{"formula": "In5Te2Se2S", "sg": "#160", "xc": "PBEsol", "bulk modulus [GPa]": 49}
{"formula": "MnFe2Ni2", "sg": "#166", "xc": "PBEsol", "bulk modulus [GPa]": 197}
{"formula": "Zr4C2NO", "sg": "Cmmm", "xc": "SevenNet-0 (machine-learned potential)", "bulk modulus [GPa]": 228}
{"formula": "Ca6SO2Cl6", "sg": "P-31m", "xc": "rVV10", "bulk modulus [GPa]": 31}